Calculated properties

An atomically thin sheet of monoclinic Mo5Se7Te3 (Cm, monoclinic) (1 layer) was studied in PBE+D3(BJ), where its cleavage energy equals 0.6 J m⁻².
Within GGA-PBEsol, orthorhombic thallium indium zirconium oxide (TlInZr2O6) (Amm2, orthorhombic) is found to have a cell volume per atom of 20 A^3/atom.
Within GGA-PBE, trigonal Al3GaN3P (P3m1, trigonal) is found to have an a of 3.311 angstrom and a cell length c of 11.00 angstrom.
Within r²SCAN, the C_N defect (site 3 of 3) in monoclinic hafnium zirconium titanium nitride (HfZrTiN3) (C2, monoclinic) (1 in 15) is found to have a substitutional energy of 1.5 eV.
Within GGA-PBEsol, the (11-20) surface of MgZnO2 (P3m1) (6.5 Å film) is found to have an average nearest-neighbour interatomic distance of 1.907 angstrom, a vertical distance between the film's topmost and bottommost nuclei of 4.926 angstrom and a shortest nearest-neighbor distance of 1.866 angstrom.
Within r²SCAN, monoclinic WTi2Si5Ge (C2, monoclinic) is found to have a density of electronic states g(E) within roughly 0.4 eV on either side of the Fermi level of 0.285 states/eV per atom and an energy relative to the composition-weighted average of Ti2WGe6 and Ti2WSi6 in their C222 forms of 16.55 meV per atom.
The (010) surface of Ni2AuAg (C2/m) (8.3 Å film) was studied in DFT-LDA, where its E_vac − E_F equals 4.7 eV.
the (11-20) hexagonal Li-Pd compound LiPd surface (P-6m2, hexagonal) (8.2 Å film) was studied in GGA-PBE, where its E_vac − E_F equals 3.5 eV.
the (11-20) wurtzite InN surface (5.4 Å film) was studied in GGA-PBE, where its average nearest-neighbour interatomic distance equals 2.109 angstrom, its vertical distance between the film's topmost and bottommost nuclei equals 3.663 angstrom and its shortest nearest-neighbor distance equals 2.081 angstrom.
monoclinic Ti4AuAgY2O12 (Pm, monoclinic) was studied in GGA-PBE (remark: doubtful: it includes the strain energy of another functional's geometry), where its energy relative to the composition-weighted average of YAuTi2O6 and YAgTi2O6 in their Pmn21 forms equals 4.088 meV per atom.
Within GGA-PBEsol, the (1 1 0) cubic Lu-Au-Sn compound LuAuSn surface (F-43m, cubic) (4.6 Å film) is found to have a specific surface energy of 1.3 J m⁻².
Within GGA-PBE, the (11-20) facet of rhombohedral indium gallium arsenide (In2Ga3As5) (R3m, rhombohedral) (6.3 Å film) is found to have a specific surface energy of 0.5 J m⁻².